DFT results

When MgFeScO$_{4}$ (R3m, rhombohedral) (gap: HSE06, wavelength: 193, thickness: 500) is calculated with r2SCAN+U with independent particles and HSE06's gap, the linear absorption coefficient at a wavelength of 193 nm is 39.29 per μm, the maximum theoretical power conversion efficiency (PCE) of a solar absorber layer 500 nm thick is 3.6 %, the ion-clamped dielectric constant within the independent-particle approximation (IPA) is 3.95 and the Abbe's number is 18.2.